DFT results

| Formula | System | Method | Remark | Result |
|---|---|---|---|---|
| Si(111) covered by 1 ML F (one per top Si atom) | etch step (*Si)3Si• + COF2(g) → (*Si)3SiF + COF(g) (the dangling bond taking F from COF2), 1.15 nm² surface cell | r2SCAN+rVV10 | this method missed its lab check on barriers; semilocal DFT tends to lower or remove radicals' barriers | reaction barrier with respect to the adsorbed reactant 1.21 eV; ETS − E_separated reactants 0.92 eV; reverse activation barrier relative to the adsorbed products 1.51 eV; Ea,overall (largest rise from any state to a later one, incl. desorption) 1.21 eV |
| hydroxylated (101) face of α-cristobalite (SiO2) bearing 4.9 Q³ silanols per nm² | etch step (*O)2(*S)SiF + H2O(g) → (*O)2SiF(OH) + *SH (H2O breaking the Si-S back bond; S in place of one of the site's O neighbours), 1.63 nm² surface cell | HSE06-D3(BJ)//r2SCAN+rVV10 | r2SCAN+rVV10 missed its lab check on barriers | reaction barrier measured from the adsorbed initial state 1.75 eV; energy of the transition state with respect to the infinitely separated reactants 1.15 eV; reverse activation barrier 0.75 eV |
| Si0.5Ge0.5(100)-(2×1) with one Cl per dimer atom | etch step (*Ge)2GeCl2 → the surface without it + GeCl2(g) (GeCl2 leaving; once the site has reacted with 1 Cl2), at a site where one Ge atom starts bonded to Cl at 2.14, Cl at 2.25, Ge at 2.43, Ge at 2.53 Å, 1.22 nm² cell | r2SCAN+rVV10 | this method missed its lab check on barriers; a lower path may exist; includes the strain of a crowded layer; one random arrangement of the alloy | forward activation energy, relative to the initial state (IS) 0.86 eV; reverse barrier from an intermediate 0.77 eV; Ea,overall (largest rise from any state to a later one, incl. desorption) 0.89 eV |
| otherwise H-covered 4H-SiC(000-1) | reaction SiCl3CH3(g) → SiCl2CH3* + Cl* (dissociative adsorption) at two neighbouring top atoms (bare C and bare C), 0.98 nm² cell | RPBE//r2SCAN+rVV10 | r2SCAN+rVV10 missed its lab check on barriers; a spin crossing wasn't calculated | activation energy with respect to the adsorbed reactant 1.31 eV; ETS − E(separated reactants) 1.49 eV; barrier for the reverse reaction 2.56 eV; ΔE‡_overall, largest rise from any state to a subsequent one 1.49 eV |
| amorphous HfO2 with 6.7 OH per nm² | reaction aniline → aniline* (which only swaps a proton with the surface), 1.19 nm² cell | r2SCAN+rVV10 | this method missed its lab check on barriers; one patch of a glass that a learned potential made; the saddle may be that of another motion; the step only swaps a proton, and leaves the molecule whole | energy barrier with respect to the adsorbed state 1.13 eV; energy of the transition state with respect to the separated reactants -0.26 eV |
| β-Si3N4(0001) with 6.0 NH2 and 6.0 NH per nm² | etch step (*N)2(*NH)GeF + HF(g) → (*N)2GeF2···*NH2 (HF adding across the Ge-N back bond (to *NH); Ge in place of the reacting Si atom), 1.50 nm² cell | HSE06-D3(BJ)//r2SCAN+rVV10 | r2SCAN+rVV10 missed its lab check on barriers; a higher saddle may lie on the way | reaction barrier measured from the adsorbed initial state 1.13 eV; energy of the transition state with respect to the infinitely separated reactants 0.41 eV; reverse activation barrier 0.40 eV |
| hydroxylated α-Al2O3(0001), with 15.3 bridging OH per nm² | reaction O-H* + O-SiH2I* → (O)2SiH2* + HI (later ligand exchange; following O-H* + SiH2I2 → O-SiH2I* + HI; the grafted Si is bonded to one O of the surface), 1.37 nm² cell | RPBE//r2SCAN+rVV10 | r2SCAN+rVV10 missed its lab check on barriers; a lower path may exist; the products lie above the transition state; the saddle covers only part of the step | forward reaction barrier, Ea,fwd 0.66 eV |
| AlN(0001) fully covered by NH2 and NH3 in a 3:1 ratio, one per top Al site | reaction N-H* + Hf(NO3)4 → N-Hf(NO3)3* + HNO3, 1.00 nm² supercell | optB88-vdW//r2SCAN+rVV10 | r2SCAN+rVV10 missed its lab check on barriers; a higher saddle may lie on the way; the adsorbed molecule has a nearly broken bond; the polar slab has an unscreened field | energy barrier with respect to the adsorbed state 1.78 eV |